Calculated properties

With r2SCAN+D3, we obtain for Lu2AgH2 (I4/mmm) a V/N of 15 Å3/atom.

With HSEsol, we obtain for tetragonal CsCdSb (P4/nmm) a V/N of 35 Å3/atom.

Calculations on Li2InAlSn2 (P-4m2) with DFT-r2SCAN yield a V/N of 24 Å3/atom.

With DFT-PBE, we obtain for cubic LiBe2B (Fm-3m) a V/N of 7 Å3/atom.

With DFT-PBE, we obtain for MgH2P2O5 (Fdd2) a V/N of 25 Å3/atom.

With DFT-r2SCAN, we obtain for monoclinic BeGeS3 (P21) a V/N of 19 Å3/atom.

With DFT-r2SCAN, we obtain for NaGeO(AsO4) (C2/c) a V/N of 11 Å3/atom.

With DFT-PBE, we obtain for rhombohedral KWF7 (R3m) a V/N of 21 Å3/atom.